Simulation summary

At the HSE06 level, In2ZnMgAs2Se2 (space group No. 6) shows a computed band gap Eg of 1.18 eV.
At the HSE06 level, Nb6Ta (space group No. 139) shows a computed band gap Eg of 0.00 eV.
According to HSE06, Cu9Ag(100) surface (space group No. 65) (thickness t = 7.3 Å) has a computed band gap Eg of 0.00 eV.
According to HISS, AlGa2InP4(11-20) surface (space group No. 156) (thickness t = 7.8 Å) has a computed band gap Eg of 2.76 eV.
According to HSE06, SnCd2Se4 (space group No. 82) has a computed band gap Eg of 1.73 eV.
At the HISS level, pyroxene-type GaBiO3 shows a computed band gap Eg of 3.75 eV.
At the HSE03 level, PtSnZrS6 (space group No. 8) shows a computed band gap Eg of 1.78 eV.
At the r2SCAN level, a (11-20) slab of ScLaP2 (approximately 12 Å thick, indexed in the ordered unit cell, with Y on the outermost La sites) shows a computed band gap Eg of 0.00 eV.
At the HSE06 level, Zn4HgCdMg2Te8 (space group No. 38) shows a computed band gap Eg of 1.93 eV.
At the HISS level, CuPSe(001) surface (space group No. 62) (thickness t = 5.4 Å) shows a computed band gap Eg of 0.00 eV.
According to r2SCAN+SOC, Sc3GeS2 (space group No. 164) has a computed band gap Eg of 0.00 eV.
At the r2SCAN+rVV10 level, Ni4La3Si2(010) surface (space group No. 12) (thickness t = 8.0 Å) shows a computed band gap Eg of 0.00 eV.